First-principles data

Compound & Space group & Functional & Bulk modulus K [GPa] \\
\hline
Cs2H4AsPO8 & #5 & SevenNet-l3i5 (machine-learned potential) & 21 \\